Calculated properties

crystal & symmetry & method & wavenumber ν̃ of the most intense IR line [cm^-1] & intensity of the strongest IR band [km/mol] & total integrated IR intensity [km/mol] & highest polar longitudinal optical phonon frequency [cm^-1] \\
\hline
Ba$_{2}$Fe$_{2}$Ti$_{4}$O$_{13}$ & C2/m, No. 12 & r2SCAN+U and HSE06 & 604 & 3510 & 31205 & 886 \\